Simulation summary

Task: estimate the r2SCAN+U result for Mg4VO5 in #87.
Answer: number of electrons in occupied 3d states per V atom 3.6, DOS-weighted average of E − E_VBM over occupied V 3d states -1.12 eV, number of electrons in occupied 2p states per O atom 5.4 and DOS-weighted average of E − E_VBM over occupied O 2p states -4.99 eV

Q: What does r2SCAN meta-GGA give for ScRhPtGa in #119?
A: The number of electrons in occupied 3d states per Sc atom is 1.8, the scandium 3d band centre (filled states only, Fermi level at zero) is -3.06 eV, the number of electrons in occupied 4d states per Rh atom is 8.4, the rhodium 4d band centre (filled states only, Fermi level at zero) is -2.66 eV, the number of electrons in occupied 5d states per Pt atom is 8.9 and the platinum 5d band centre (filled states only, Fermi level at zero) is -4.03 eV.